Computed values

| Crystal | Method | Remark | Valence band lineup (film measured from the substrate) [eV] | Conduction band lineup (film measured from the substrate) [eV] |
|---|---|---|---|---|
| P-3m1 La2O2Se(01-11) on Cc Ga2Se3(010) | r²SCAN+rVV10 with HSE06 band edges | - | -0.71 | 0.50 |
| CdGeAs2(110)/CdSiAs2(110) stack, fit 3 | r²SCAN+rVV10 | this method missed its lab check | 0.25 | -0.74 |